{"compound": "BaMgAl", "space_group": "I4/mmm", "method": "r²SCAN+SOC", "ΔEf [eV/atom]": -0.16}
{"compound": "NTa", "space_group": "P-62m, No. 189", "system": "external pressure of 6 GPa", "method": "r²SCAN", "(V − V0)/V0 [%]": -1.757}
{"compound": "MgBe5S2Te4", "space_group": "P3m1", "method": "MVS", "computed min. direct gap [eV]": 1.931}
{"compound": "N3NbVZr", "space_group": "P3m1, No. 156", "method": "MACE-MPA-0 (machine-learned potential)", "lowest Γ-point phonon frequency excluding acoustic modes (imaginary reported as negative) [cm⁻¹]": 97.74}